| Compound | Case | Method | Remark | ¹³⁹La Fermi contact hyperfine coupling [MHz] | ¹³⁹La dipolar hyperfine term A_dip (A∥ = A_iso + 2A_dip) [MHz] |
|---|---|---|---|---|---|
| A-La2O3 | cobalt incorporated on the lanthanum sublattice (Co_{La}), charge +2, spin 3, about Cs symmetry, nucleus: La with 7 O at 2.32 to 2.69 Å, 5.98 Å from the atom with the most spin | DD-PBE0 on HSE06 geometries | hardly checked against measurements for such a metal; a lower, rearranged state exists; the isotropic part lacks core polarization | -0.43 | 4.77 |